DFT results

* Cu2LuO2ScSe2 (P4mm): mBJ threshold energy for strong absorption (10 per micrometer) 2.371 eV, reflectance R at λ = 589 nm 27.16 %, n at 589 nm 3.176, optical extinction coefficient at a wavelength of 589 nm 0.029, n at 193 nm 2.509, optical extinction coefficient at a wavelength of 193 nm 1.823